Simulation summary

We ran r²SCAN+rVV10 on rev-vdW-DF2 geometries on an ordered monolayer of the phosphonic acid C10H6F17O3P (R-PO(OH)2 → RPO3* + H2, R = 1H,1H,2H,2H-perfluorodecyl) on bare Rh(111) (remark: not checked against measurements; a small difference, which magnifies errors) and found that its ΔE_rxn per additional molecule for a coverage change from 2.30 to 2.68 nm⁻² (exothermic if negative) is -2.2 eV and its ΔE_rxn per additional molecule for a coverage change from 2.68 to 3.22 nm⁻² (exothermic if negative) is -2.2 eV.

When Au substituting for Al in wurtzite aluminum nitride (charge +1, spin 3/2, about C3v symmetry, nucleus: N with 4 Al at 1.87 to 1.90 Å, 4.8 Å from the atom with the most spin, mean of 6 alike) is calculated with r²SCAN on HSE06 geometries (remark: in a test radical the isotropic part was over 25% off the all-electron value), the isotropic ¹⁴N hfcc is 1.03 MHz and the dipolar hyperfine coupling T of ¹⁴N (A∥ = A_iso + 2T) is 0.61 MHz.

When an ordered substitutional alloy with Si occupying 1/8 of the In sites in indium phosphide (InP) [F4̄3m, No. 216] (In₇SiP₈ (F4̄3m), uncharged cell, stretched in the [111] direction with all other strains free to relax) is calculated with DFT (r2SCAN), the ε_trans (⊥ load, ⊥ [11̄0]) at ε_axial = +1% is -0.3 %, the ε_trans (⊥ load, ⊥ [11̄0]) at ε_axial = +2.5% is -0.8 %, the ε_trans (⊥ load, ⊥ [11̄0]) at ε_axial = +5% is -1.4 %, the ε_trans (⊥ load, ⊥ [11̄0]) at ε_axial = +7.5% is -1.9 %, the ε_trans (⊥ load, ⊥ [11̄0]) at ε_axial = +10% is -2.4 % and the ε_trans (⊥ load, ⊥ [11̄0]) at ε_axial = +12.5% is -2.6 %.

We ran r²SCAN+rVV10//rev-vdW-DF2 on AlCl₃(ads) → AlCl₂(ads) + Cl(ads) on Al-terminated Al₃Ti(110) at an Cl precoverage of 10.0 nm⁻² (surface cell area 1.4 nm²) (remark: the same calculation in rev-vdW-DF2 missed its lab check on clean surfaces' barriers; the layer has a lower arrangement that the search missed; the surface itself rearranges; the layer rearranges into a higher form than its reference, and a lower one may exist; may include a further rebuilding of the surface; only an estimate, as no saddle converged; a reactant or product has no intact minimum) and found that its ETS − E(gas-phase reactant) is 2.64 eV and its ΔEa,app (covered − clean), with gas-phase reference states is 4.50 eV.

We ran transition-state theory on r²SCAN+rVV10 on the reaction Si-CH3 + HBr → Si-Br + CH4 of one molecule with one Si-CH3 bond in carbon-doped oxide (SiCOH) with one CH3 per Si (amorphous Si₂₂C₂₂O₃₃H₆₆ model) (one bond selected for low ETS, r = 1.84 Å, θ(Si–C–X) = 111°/111°/112°, nearest neighbors of attacked Si: 3 O and 1 C, of leaving C: 3 H and 1 Si) (remark: not checked against measurements; the glass is a bond-switching model; no tunnelling or back reaction) and found that its log10 prefactor (s⁻¹, incl. ZPE term, 900 °C) is 12.4.

When an O atom (bonded to 4 In; 3.34 Å from the defect) at interstitial H (charge -1; as a hydroxyl; nearest metals In at 2.6 Å, In at 2.6 Å, In at 2.8 Å, In at 2.9 Å and Zn at 2.9 Å) in amorphous oxide with a metal composition of In:Ga:Zn = 10:1:1 is calculated with DFT (r2SCAN) (remark: not checked against measurements; a learned potential made the glass; metals trap two of the electrons, and in HSE06 such forms are almost never as stable as charge +1; includes a lasting rearrangement of the glass; without the cell's charged background, about 0.2 eV higher per unit of positive charge; with the core hole its sign may differ), the initial-state O 1s core-level binding energy shift relative to the O average in the defect-free film is -0.03 eV and the change in the atom's initial-state O 1s binding energy on introducing the defect is -0.11 eV.

We ran hybrid DFT (HSE06) on Na substituting for Ga in beta-gallium oxide [C2/m, No. 12] (Ga site in a shell of 6 O, mean radius 2.00 Å, charge states 0 and -1 with net moments of 0 μB and 1 μB respectively) and found that its (0/-1) CTL above the VBM is 1.36 eV and its (0/-1) CTL below the CBM is 2.85 eV.

We ran r²SCAN ΔSCF on an In atom (with a share of the trapped electrons; neighbours O at 2.05, 2.16, 2.20, 2.31 and 2.42 Å; nearest metal Zn at 2.98 Å; 2.14 Å from the defect) at an O vacancy with one H 3.4 Å away (charge -1; as H on metal; the missing O was bonded to 1 In, 1 Ga and 2 Zn; the metals nearest to the vacant site are In at 1.4 Å, In at 2.1 Å, In at 2.1 Å, Zn at 3.0 Å and Ga at 3.4 Å) in amorphous In-Ga-Zn oxide (In:Ga:Zn = 4:2:3) (remark: not checked against measurements; a learned potential made the glass; metals trap two of the electrons, and in HSE06 such forms are almost never as stable as charge +1; without the cell's charged background, about 0.2 eV higher per unit of positive charge) and found that its In 3d core-level shift (CLS) from the mean In binding energy in the pristine film is -0.49 eV.

We ran TASK on r²SCAN+rVV10 geometries on a short-circuited IrO₂(110)/P4mm-PbTiO₃(001)/IrO₂(110) heterostructure with O-terminated IrO₂ at both interfaces (11 cation planes thick, ending in TiO2, rutile IrO2 strained to fit the film, abrupt single-domain model) (remark: the same calculation in HSE06 missed its lab check; an electrode reconstructed; a band edge is near the Fermi level in r2SCAN+rVV10, so carriers may spill into the film) and found that its electron barrier Φe at the interface with negative bound polarization charge is 2.14 eV, its electron Schottky barrier height with polarization pointing toward the interface is 1.57 eV, its hole Schottky barrier height with polarization pointing away from the interface is 0.37 eV and its φBp at the interface where P points from the film into the electrode is 0.94 eV.

We ran HSE06 on r²SCAN geometries on an O atom (bonded to 3 Ga; 2.86 Å from the defect) at interstitial H (charge +1; as a hydroxyl; nearest metals Ga at 2.5 Å, Ga at 2.5 Å, In at 2.8 Å, In at 2.8 Å and Ga at 3.2 Å) in a-InGaZnO₄ (remark: such values missed their lab check; a learned potential made the glass; includes a lasting rearrangement of the glass) and found that its electric quadrupole coupling constant C_Q of the O-17 nucleus is 5.23 MHz.

We ran LC-ωPBE-D3(BJ)/SMD//B3LYP-D4 on the aqueous-phase reaction of F⁻ with SiH₂(SiH₃)-SiH₃ (Si cluster model) that breaks the Si-Si bond (no additional explicit waters, 1 M etchant, associative pathway) (remark: this method missed its lab check; the change with temperature is unreliable; rough, as its top isn't a saddle; with so few waters the barrier may be far off) and found that its lg(k/s⁻¹) per bond from Eyring theory at 80 °C and c(etchant) = 1 mol/L is 3.1.

We ran HSE06 on r²SCAN+rVV10 geometries on α-PbO₂-type TiO₂ with 1 Dy and 1 Ta both substituting for Ti per 16 formula units (stress-free, lowest-energy arrangement identified) (remark: the same calculation in r2SCAN+rVV10 missed its lab check; the rutile cell can't hold a distortion that may lower it; the frozen 4f shell biases this method; these methods wrongly put other TiO2 phases below rutile; the α-PbO2-type cell's phonons weren't tested) and found that its total-energy difference (this phase minus rutile) is -35.0 meV per formula unit.

We ran HISS on a •N≡Ga3 dangling bond with an added H, near the interface of Si₃N₄ on GaN(11̄00) (distance from interface 2 into the GaN: 1.1 Å) (remark: one site in one model; a lower structure may be missing; not checked against measurements) and found that its energy change upon passivation, with atoms supplied by or released as H₂ molecules and the Fermi energy at the center of the GaN bandgap (negative when exothermic) is -2.48 eV.

When the reaction Hf(NMe2)4* → Hf vacancy + Hf(NMe2)4(g) at a top Hf atom (originally bonded to 6 F) on amorphous HfOF2 (1.39 nm² cell) is calculated with r²SCAN+rVV10 (remark: not checked against measurements; one site of one small amorphous model), the etch product desorption energy is 3.57 eV.

When a defect pair of N substituting for O and Si substituting for Al in theta-alumina (charge +1, spin 1/2, on the Al site with 4 O at a mean 1.77 Å and the O site with 3 Al at a mean 1.79 Å, about C1 symmetry, nucleus: N with 1 Si at 1.72 Å and 2 Al at 1.86 to 1.97 Å, part of the defect and with the most spin) is calculated with r²SCAN on HSE06 geometries, the ¹⁴N NQCC is 4.81 MHz and the integrated spin magnetization in the atom's Voronoi volume is 0.808 electrons.

We ran hybrid DFT (HSE06) on a Si interstitial defect in InAlP₂ [P4̄m2, No. 115] (remark: a lower state may be missing; this method missed its lab check) and found that its (+2/0) CTL above the VBM is 1.17 eV and its (+2/0) CTL below the CBM is 1.10 eV.

We ran PBE0-D3(BJ)/SMD//B3LYP-D4 on the aqueous cleavage of the Si-Ge bond of Si(OH)3-Ge(GeH3)3 (a cluster model of SiGe) by F⁻ (3 further explicit waters, etchant at 1 mol/L, associative path) (remark: this method missed its lab check; ωB97M-V's barriers for Ge and SiGe are far above those from measured etch rates) and found that its Gibbs energy of activation at 25 °C taken as the largest increase from the reactants or any preceding minimum is 45.5 kJ mol⁻¹ and its lg(k/s⁻¹) per bond from Eyring theory at 25 °C and c(etchant) = 1 mol/L is 4.8.

We ran HSE06 ΔSCF on r²SCAN geometries on an O atom (neighbours Zn at 1.86 Å (which has 4 O), In at 2.03 Å (5 O), In at 2.12 Å (5 O); 2.11 Å from the defect) at an O vacancy (charge +2; the missing O was bonded to 3 In; nearest metals In at 2.1 Å, In at 2.1 Å, In at 2.7 Å, Zn at 3.0 Å and In at 3.8 Å) in amorphous indium-zinc oxide (5:1 In:Zn) (remark: not checked against measurements; a learned potential made the glass; without the cell's charged background, about 0.2 eV higher per unit of positive charge) and found that its O 1s core-level shift (CLS) from the mean O binding energy in the pristine film is 0.64 eV.

We ran PBEsol on HSE06 geometries on Be on B's site next to a vacancy of N in BN [F-43m] (charge +1, spin 1/2, about C3v symmetry, nucleus: B with 3 N at 1.49 Å, with the most spin, mean of 3 alike) and found that its isotropic hyperfine parameter a for ¹¹B is 14.1 MHz, its axial part b of the boron-11 hyperfine tensor (where A∥ = a + 2b) is 10.9 MHz, its CQ(¹¹B) is 3.17 MHz and its integrated spin magnetization in the atom's Voronoi volume is 0.185 electrons.

When vacancy-mediated Rh diffusion in iridium monosilicide (IrSi) [Pnma, No. 62] (Ir sublattice, paired with V_Ir, lattice parameters b < a < c, rich limits at the elemental references or the onset of spontaneous vacancy formation, other compounds not considered) is calculated with RPBE on r²SCAN geometries (remark: the same calculation in r2SCAN missed its lab check; an upper bound; diffusion in real samples may be far faster), the Q with thermal equilibrium vacancies (Ir-rich limit) is 4.20 eV and the Q with thermal equilibrium vacancies (Si-rich limit) is 2.87 eV.

When one CH4 molecule in GeSe₂ (amorphous) (at the saddle point of the hop through one cell's limiting aperture, centered 2.25 Å from the closest atom of the undeformed glass, nearest contact H–Se 2.77 Å) is calculated with r²SCAN+rVV10 (remark: a learned potential made the glass), the rigid-host harmonic frequency ω of guest mode 13 (in descending order of frequency) is 190 cm^-1 and the rigid-host harmonic frequency ω of guest mode 14 (in descending order of frequency) is 170 cm^-1.

We ran r²SCAN ΔSCF on r²SCAN+rVV10 geometries on a surface O atom (bonded to 2 Hf, and to C of the adsorbate; 0.2 Å above the adsorbate-free surface's top heavy atom; one of 2 alike) beside intact adsorbed CoCp(CO)2 on clean m-HfO₂(001) (adsorbed at an areal density of 0.95/nm²) (remark: its lab check passed, but had no case like this; the surface is metastable, as it has a lower form; a bond of the surface opens; less sure, as electrons probably drifted into a level that the hole pulls down) and found that its O 1s BE (vs. E_vac of the adsorbate-free surface, one-point calibration to experiment) is 537.33 eV, its oxygen 1s core-electron binding energy shift (ΔCEBE) from the same level in the substrate is 1.29 eV and its relaxation contribution to the O 1s chemical shift with respect to the substrate peak is 0.27 eV.

When the aqueous cleavage of the Si-N bond of Si(NHSiH3)F2-NHSiH3 (a cluster model of silicon nitride) by F⁻ (3 further explicit waters, etchant at 1 mol/L, an alternative to the lowest path found, associative path) is calculated with DLPNO-CCSD(T)/CBS//B3LYP-D4 plus ωB97M-V/SMD solvation (remark: this method missed its lab check; ωB97M-V's Si-N barriers are far below those from measured etch rates), the Gibbs energy of activation at 25 °C taken as the largest increase from the reactants or any preceding minimum is 70.5 kJ mol⁻¹.

We ran ωB97M-V/SMD//B3LYP-D4 with no outer waters and a literature proton hydration energy on the dissociation of aqueous [Sn(C₆H₆O₇)(OH)₂(H₂O)₂] into [Sn(C₆H₅O₇)(OH)₂(H₂O)]⁻, H⁺ and H₂O (ligand, in any protonation state: citrate) (remark: this method missed its lab check; the method's mean absolute error on like measurements is 4.1 log units) and found that its acid ionization constant (pK_a) at 25 °C is -4.9 and its standard molar Gibbs energy of reaction at 25 °C is -27.7 kJ mol⁻¹.

When a free-standing (001) film of 6 cation layers cut from tetragonal (P42/nmc) Hf0.5Zr0.5O2 (indexed on a 3.6 × 3.6 × 5.2 Å cell, Hf and Zr in alternate planes, at +1.5% biaxial strain, bare) is calculated with HSE06 on r²SCAN+rVV10 geometries (remark: not checked against measurements), the energy of the bulk counterpart under the same strain above the strain-free bulk P21/c phase is 156.0 meV per cation.

We ran DFT (r2SCAN) on Na migration by the vacancy mechanism in Ru2Al3 [I4/mmm] (on Al's site, paired with a vacancy of Al, rich limits set by the pure elements or spontaneous vacancies, ignoring other compounds) (remark: this method missed its lab check; an upper bound; diffusion in real samples may be far faster) and found that its Q with thermal equilibrium vacancies (Ru-rich limit) is 3.05 eV and its Q with thermal equilibrium vacancies (Al-rich limit) is 4.33 eV.

We ran DFT (r2SCAN) on a defect pair of Cu substituting for Ga and Si substituting for As in zincblende gallium arsenide [F4̄3m, No. 216] (charge-state-specific ground-state geometry) (remark: the pair may not be bound) and found that its (-1/-2) CTL above the VBM is 0.59 eV, its d(ET − EV)/dp, -1/-2 level is 12 meV/GPa and its pressure coefficient of the energy separation from the (-1/-2) level up to the CBM is 98 meV/GPa.

When the reaction CH3C(C)CH* → CH2C(C)CH* + H* on Al/Cu-terminated θ-CuAl2(101) is calculated with rev-vdW-DF2 (remark: not checked against measurements), the ΔE of reaction with adsorbates at infinite separation is 0.45 eV.

When a C atom (bonded to H and 2 C, and to W of the surface; C-C 1.44 to 1.47 Å, C-surface W 2.19 Å; one of 2 alike) of intact adsorbed benzaldehyde on W(110) (clean surface) (adsorbed at an areal density of 0.88/nm²) is calculated with r²SCAN ΔSCF on r²SCAN+rVV10 geometries (remark: not checked against measurements), the core-level C 1s binding-energy shift (relative to C bonded to H and 2 C in gaseous benzaldehyde, C-C 1.39 Å, after adding the adsorbate-free surface's work function) is -1.94 eV, the initial-state part of the C 1s shift (relative to C bonded to H and 2 C in gaseous benzaldehyde, C-C 1.39 Å, after adding the adsorbate-free surface's work function) is 0.88 eV and the final-state (screening) part of the C 1s shift (relative to C bonded to H and 2 C in gaseous benzaldehyde, C-C 1.39 Å, after adding the adsorbate-free surface's work function) is -2.82 eV.

When Ta substituting for Ga in zincblende gallium phosphide (charge +2, atom: P with 1 Ta at 2.39 Å and 3 Ga at 2.44 Å, 2.4 Å from the defect) is calculated with r²SCAN ΔSCF (remark: such values missed their lab check, which had only other elements; one k-point can split like atoms by about 0.3 eV), the P 2p XPS chemical shift relative to the defect-free host is 0.66 eV, the P 2p BE shift due to initial-state effects, relative to the perfect lattice is 0.69 eV and the final-state relaxation contribution to the P 2p BE shift from the perfect-lattice value is -0.03 eV.

We ran HSE06 on r²SCAN geometries on an O atom (bonded to 1 Ga and 2 Zn; 3.37 Å from the defect) at interstitial H (charge +1; as a hydroxyl; nearest metals Ga at 2.3 Å, Ga at 2.4 Å, Ga at 2.6 Å, Zn at 2.6 Å and Zn at 3.0 Å) in amorphous gallium-zinc oxide (2:1 Ga:Zn) (remark: such values missed their lab check; a learned potential made the glass) and found that its electric quadrupole coupling constant C_Q of the O-17 nucleus is 4.56 MHz.

We ran PBEsol on r²SCAN geometries on vacancy-mediated Cr diffusion in pentatitanium trisilicide (Ti₅Si₃) [P6₃/mcm, No. 193] (substitutional on the Ti site, paired with V_Ti) (remark: not checked against measurements; activation energies built on it missed their lab check) and found that its Em along [001] is 3.08 eV, its upper bound on the barrier to 3D long-range migration, Em is 4.05 eV and its highest saddle-point energy for solute jumps, relative to the most stable solute–vacancy pair is 3.66 eV.